Simulation summary

FeNiPt6 intermetallic (#123), neutral Fe vacancy defect; r2SCAN; change in net spin moment caused by a single vacancy: -3.64 Bohr magnetons
Ba2HgI6 (barium mercury iodide) (#14), neutral I vacancy defect; r²SCAN+rVV10; change in net spin moment caused by a single vacancy: 1 Bohr magnetons
NaCuSe (sodium copper selenide) (#129), neutral Se vacancy defect; r²SCAN+rVV10; change in net spin moment caused by a single vacancy: 0.00 Bohr magnetons
Sc7Pd2Te2 (scandium palladium telluride) (#44), neutral Sc vacancy defect; r2SCAN; change in net spin moment caused by a single vacancy: 0.00 Bohr magnetons